Computed values

CaNbO₃ (#62)
functional: r2SCAN meta-GGA
TCR at 300 K: 0.46 % per K
volume resistivity at 77 K: 1.5 μΩ-cm
electrical resistivity ρ at 300 K of a 8 nm wire oriented along the most favourable of the three axes: 36 μΩ-cm
electronic mean free path λ at T = 300 K weighted by contribution to the current: 6.7 nm
τ_Drude (300 K): 13 fs
electron thermal conductivity ke at 300 K (WF law): 32 W/(m·K)

zircon-type lutetium orthoarsenate
functional: HSE06 hybrid DFT
ε∞: 3.27
index of refraction (n): 1.81
optical anisotropy Δn: 0.116
sub-bandgap reflectance: 0.083
electronic polarizability αe: 7.76 Å³ per formula unit

K3LiP2O7 (C2221)
functional: r2SCAN meta-GGA
powder SHG coefficient: 0.03 pm/V
maximum SHG coefficient d for parallel pump and harmonic polarizations: 0.05 pm/V
nonlinear optical Miller delta δM: 0.014 pm/V

vacancy-ordered double perovskite cesium titanium(IV) chloride, 300 K
functional: r2SCAN+rVV10
third-order anharmonic force in classically sampled thermal configurations as a percent of the harmonic force: 22
percentage share of four-phonon interactions in the scattering of heat-conducting phonons: 16
Wigner coherence term as a percentage of total κL: 12

BaVO₂(AsO₄) (#14), 600 K
functional: r2SCAN meta-GGA
cutoff frequency for 50% of the phonon heat transport: 41 1/cm
cutoff frequency for 90% of the phonon heat transport: 269 1/cm

EuAl₂Se₄ (#66), 600 K
functional: r2SCAN+rVV10
50% thermal conductivity accumulation frequency at 100 nm grain size: 51 1/cm
90% thermal conductivity accumulation frequency at 100 nm grain size: 187 1/cm

In₂SnSe₅ (#1)
functional: r2SCAN and r2SCAN+rVV10
remark: signs depend on the cell's orientation
electrooptic constant r61: -4.23 pm/V
electrooptic constant r11: 3.96 pm/V
electrooptic constant r53: -3.53 pm/V
electrooptic constant r23: 3.38 pm/V
electrooptic constant r41: 3.32 pm/V
electrooptic constant r52: 3.18 pm/V

orthorhombic cadmium diphosphide
functional: r2SCAN meta-GGA
Frohlich parameter (hole): 0.39
Fröhlich α for electrons: 0.36

diantimony triselenide (#43), electron transport
functional: HSE06 with spin–orbit coupling
maximum S²σ/τ at 300 K: 9.6 ×10¹⁰ W/(m K² s)
maximum S²σ/τ at 600 K: 33 ×10¹⁰ W/(m K² s)
maximum S²σ/τ at 900 K: 59 ×10¹⁰ W/(m K² s)

BaZnTe₂O₇ (#40)
functional: r2SCAN meta-GGA
F_vib(50 K): 63 meV atom⁻¹
F_vib(100 K): 61 meV atom⁻¹
F_vib(200 K): 50 meV atom⁻¹
F_vib(298 K): 31 meV atom⁻¹
F_vib(600 K): -64 meV atom⁻¹
F_vib(1000 K): -245 meV atom⁻¹

CuZn₂F₆ (#14), 300 K
functional: r2SCAN meta-GGA
median mean free path Λ of thermal energy carriers: 11 nm
κ-weighted median phonon speed: 2.2 km/s
median relaxation time of heat-carrying phonons: 4.1 ps

BaCaMgSbAs (#36)
functional: r2SCAN and r2SCAN+rVV10
remark: signs depend on the cell's orientation
electrooptic constant r33: 2.24 pm/V
electrooptic constant r51: 0.98 pm/V
electrooptic constant r13: 0.72 pm/V
electrooptic constant r42: -0.41 pm/V
electrooptic constant r23: -0.21 pm/V

perovskite barium metastannate
functional: r2SCAN meta-GGA
average ħω_LO: 58 meV

CdZn4Se5 (R3m), at 300 K
functional: r2SCAN meta-GGA
median mean free path Λ of thermal energy carriers: 69 nm
κ-weighted median phonon speed: 2.1 km/s
median relaxation time of heat-carrying phonons: 32 ps

Ca3Ti2O7 (Cmc21)
functional: r2SCAN meta-GGA
position of the strongest infrared absorption band: 126 1/cm
highest infrared intensity among the vibrational modes: 2976 km/mol
infrared intensity sum: 18940 km/mol
maximum polar LO phonon wavenumber: 792 1/cm

zinc carbodiimide (#166), 300 K
functional: r2SCAN meta-GGA
κL along a in a single 100 nm grain: 3.2 W/(m·K)
b-axis lattice thermal conductivity of a single 100 nm grain: 3.2 W/(m·K)
single-grain lattice thermal conductivity κl (c axis, 100 nm grain): 5.2 W/(m·K)

BaCu3V2O8(OH)2 (C2/m)
functional: r2SCAN meta-GGA
hull distance: 0.0 meV atom⁻¹
cohesive energy: 4.98 eV atom⁻¹
density ρ: 4.69 g/cc
measured: BaCu3V2O8(OH)2 (vesignieite): density 4.682 g/cm³ (single crystal, calculated specific gravity, X-ray cell)

Mg₂AlSbO₆ (#146)
functional: r2SCAN meta-GGA
remark: signs depend on the cell's orientation
electrooptic constant r13: -1.20 pm/V
electrooptic constant r33: 0.37 pm/V
electrooptic constant r22: -0.30 pm/V
electrooptic constant r11: -0.26 pm/V
electrooptic constant r41: 0.09 pm/V
electrooptic constant r51: 0.04 pm/V

Ta₂NbO₇F (#65), free holes
functional: r2SCAN with spin–orbit coupling
thermopower at 300 K for a doping level of 1e+18 cm⁻³: 682 μV K⁻¹
thermopower at 300 K for a doping level of 1e+19 cm⁻³: 484 μV K⁻¹
thermopower at 300 K for a doping level of 1e+20 cm⁻³: 291 μV K⁻¹
thermopower at 300 K for a doping level of 1e+21 cm⁻³: 112 μV K⁻¹

Zn5SeS4 (I-4m2)
functional: r2SCAN meta-GGA
F_vib(50 K): 37 meV atom⁻¹
F_vib(100 K): 33 meV atom⁻¹
F_vib(200 K): 16 meV atom⁻¹
F_vib(298 K): -11 meV atom⁻¹
F_vib(600 K): -136 meV atom⁻¹
F_vib(1000 K): -361 meV atom⁻¹

orthorhombic perovskite NdTiO₃
functional: r2SCAN+U and HSE06
ε∞: 4.97
ionic contribution to the dielectric constant: 14.3
index of refraction (n): 2.23
optical anisotropy Δn: 0.044
sub-bandgap reflectance: 0.145
electronic polarizability αe: 8.40 Å³ per formula unit

K2Zn(H2P2O7)2·2H2O (P-1), electrons
functional: r2SCAN with spin–orbit coupling
thermopower at 600 K for a doping level of 1e+18 cm⁻³: -499 μV K⁻¹
thermopower at 600 K for a doping level of 1e+19 cm⁻³: -303 μV K⁻¹
thermopower at 600 K for a doping level of 1e+20 cm⁻³: -127 μV K⁻¹

V2MoSiO6 (P1)
functional: r2SCAN+U and HSE06
position of the strongest infrared absorption band: 564 1/cm
highest infrared intensity among the vibrational modes: 1176 km/mol
infrared intensity sum: 8725 km/mol
maximum polar LO phonon wavenumber: 778 1/cm

alpha-praseodymium metaborate
functional: r2SCAN meta-GGA
Pr-projected mean phonon frequency: 144 1/cm
B-projected mean phonon frequency: 880 1/cm
O-projected mean phonon frequency: 538 1/cm

YScO2S (P4mm), at 300 K
functional: r2SCAN meta-GGA
lattice component of thermal conductivity (κl): 14 W/(m·K)
monoisotopic lattice thermal conductivity: 14 W/(m·K)
lattice thermal conductivity κL for 100 nm grains: 8.6 W/(m·K)
lattice contribution to the thermal diffusivity: 7.3 mm²/s
CV/V: 1.98 MJ/(m³ K)
heat-capacity-weighted anharmonic phonon linewidth as a percentage of frequency: 1.3

AgCrSnS₄ (#74)
functional: r2SCAN and PBEsol+U
ε∞: 10.2
ionic contribution to the dielectric constant: 4.07
index of refraction (n): 3.19
optical anisotropy Δn: 0.090
sub-bandgap reflectance: 0.274
electronic polarizability αe: 25.9 Å³ per formula unit

KVOF₃ (#62)
functional: r2SCAN+U
root-mean-square displacement of K along one axis at 0 K: 0.062 angstrom
root-mean-square displacement of V along one axis at 0 K: 0.042 angstrom
root-mean-square displacement of O along one axis at 0 K: 0.073 angstrom
root-mean-square displacement of F along one axis at 0 K: 0.065 angstrom

Sr4Mn3O8Cl2 (I4/mmm), at 300 K
functional: r2SCAN+U+rVV10
third-order anharmonic force in classically sampled thermal configurations as a percent of the harmonic force: 16
percentage share of four-phonon interactions in the scattering of heat-conducting phonons: 9
Wigner coherence term as a percentage of total κL: 9

y-YPS, electron transport
functional: HSE06 with spin–orbit coupling
thermopower at 900 K for a doping level of 1e+18 cm⁻³: -544 μV K⁻¹
thermopower at 900 K for a doping level of 1e+19 cm⁻³: -347 μV K⁻¹
thermopower at 900 K for a doping level of 1e+20 cm⁻³: -165 μV K⁻¹
thermopower at 900 K for a doping level of 1e+21 cm⁻³: -50 μV K⁻¹

RbYS₂ (#166), free holes
functional: r2SCAN with spin–orbit coupling
thermopower at 900 K for a doping level of 1e+18 cm⁻³: 731 μV K⁻¹
thermopower at 900 K for a doping level of 1e+19 cm⁻³: 533 μV K⁻¹
thermopower at 900 K for a doping level of 1e+20 cm⁻³: 339 μV K⁻¹
thermopower at 900 K for a doping level of 1e+21 cm⁻³: 170 μV K⁻¹

Eu₄OBr₆ (#186)
functional: r2SCAN+rVV10
highest phonon frequency ω_max: 380 1/cm
highest zone-center longitudinal optical phonon frequency: 380 1/cm
phonon band centre: 117 1/cm
θD (from mean phonon frequency): 225 K
largest phonon band gap: 188 1/cm
E_ZPE: 21.8 meV atom⁻¹

BaPtF (#166)
functional: r2SCAN meta-GGA
constant-volume specific heat capacity at 298 K: 0.204 J g⁻¹ K⁻¹